DFT results

* elementary step Mo(CH2CHCH2)(CO)2* + * → Mo(CO)2* + CH2CHCH2* on Mo(321): RPBE//rev-vdW-DF2 (remark: this method puts whole depositions too far uphill) reaction energy for separately adsorbed reactants and products -0.25 eV
* Ru(0001) at full monolayer H* coverage on fcc sites, reaction HfCp(NMe2)3 → C11H22HfN3* + H* (by C-H scission; HfCp(NMe2)3 = (cyclopentadienyl)tris(dimethylamido)hafnium), lateral cell area: 1.01 nm²: optB88-vdW//r2SCAN+rVV10 (remark: not checked against measurements) energy change from isolated reactants to adsorbed products, surface annealed -0.17 eV
* amorphous SiO2 with 4.1 OH per nm², reaction [C2F3O2]* + Hf(NMe2)4 → NMe2* + [C2F3O2]Hf(NMe2)3 (Hf(NMe2)4 = tetrakis(dimethylamido)hafnium) at a full inhibitor layer of CF3COOH (bound by CF3COOH + OH* → C2O2F3* + H2O; 3.4 per nm²), 1.45 nm² cell: ωB97M-V//r2SCAN+rVV10 (remark: not checked against measurements; one patch of a glass that a learned potential made; the separated products may be too high; the slab has a lower form) ΔE, separated reactants → separated products -1.11 eV
* the reaction TiNF* → TiF* + N* on N/Ti-terminated TiN(100): optB88-vdW//rev-vdW-DF2 (remark: this method puts whole depositions too far uphill) reaction energy for separately adsorbed reactants and products 2.97 eV
* bare Cu(111) slab, reaction [C2H5S]* + Hf(NMe2)4 → NMe2* + [C2H5S]Hf(NMe2)3 (Hf(NMe2)4 = tetrakis(dimethylamido)hafnium) at a full inhibitor layer of ethanethiol (bound by EtSH → C2H5S* + ½ H2; 6.1 per nm²), less one molecule per cell,, lateral cell area: 1.48 nm²: r2SCAN+rVV10 (remark: not checked against measurements) ΔE, separated reactants → separated products 1.24 eV
* elementary step Rh(CH2CHCH2)(CH2CHCH)* + * → Rh(CH2CHCH2)* + CH2CHCH* on Rh(111): optB88-vdW//rev-vdW-DF2 (remark: this method puts whole depositions too far uphill) reaction energy for separately adsorbed reactants and products 0.40 eV
* a-Al2O3 (7.2 OH/nm²), reaction RuCp2 → Ru(C5H5)* + C5H5* (RuCp2 = bis(cyclopentadienyl)ruthenium), lateral cell area: 1.11 nm²: optB88-vdW//r2SCAN+rVV10 (remark: not checked against measurements; one patch of a glass that a learned potential made; the slab has a lower form) energy change from isolated reactants to adsorbed products, surface annealed 1.73 eV
* AlH(N(CH3)2)* → AlH* + N(CH3)2* on the Al-terminated RuAl(100) surface: optB88-vdW//rev-vdW-DF2 (remark: this method puts whole depositions too far uphill) reaction energy for separately adsorbed reactants and products 0.69 eV
* loss of one H atom from adsorbed CH2NH to the W(110) surface, leaving CHNH* and H*: optB88-vdW//rev-vdW-DF2 (remark: not checked against measurements) reaction energy for separately adsorbed reactants and products -0.61 eV
* Si(111), with one H on each top Si atom, etch step (*Si)SiF3 + F(g) → *Si• + SiF4(g) (F• breaking the last Si-Si back bond; once the site has reacted with 2 HF), 1.15 nm² cell: r2SCAN+rVV10 (remark: not checked against measurements; its electronic state is in doubt) energy of reaction from the isolated reactants to the adsorbed products, without desorption -4.79 eV, energy to desorb the gaseous product 0.20 eV
* PH_ads → H_ads + P_ads on tetragonal-phase MoSi2(112), Si-terminated: optB88-vdW//rev-vdW-DF2 (remark: not checked against measurements; the surface itself rearranges) reaction energy for separately adsorbed reactants and products -0.79 eV
* the reaction CH3OH* + F* → CH3O* + HF* on Ir(211): RPBE//rev-vdW-DF2 (remark: not checked against measurements) reaction energy for separately adsorbed reactants and products 0.04 eV
* the reaction Co(EtCp)* + H* → Co* + EtCpH* on Al/Co-terminated CoAl(110), EtCpH: 1-ethylcyclopentadiene: r2SCAN+rVV10//rev-vdW-DF2 (remark: this method puts whole depositions too far uphill; the energy of spin polarization is rev-vdW-DF2's; the program warned about an electronic state; the slab's lower magnetic state isn't used) reaction energy for separately adsorbed reactants and products 1.09 eV
* a-HfO2 (6.7 OH/nm²), reaction O-H* + HfCp2Cl2 → O-Hf(C5H5)2Cl* + HCl (HfCp2Cl2 = dichlorobis(cyclopentadienyl)hafnium) at a full inhibitor layer of aniline (bound by aniline + OH* → C6H6N* + H2O; 4.2 per nm²), less one molecule per cell,, lateral cell area: 1.19 nm²: rev-vdW-DF2//r2SCAN+rVV10 (remark: not checked against measurements; a surface atom is drawn up, over an unknown barrier; one patch of a glass that a learned potential made) ΔE, separated reactants → separated products 1.61 eV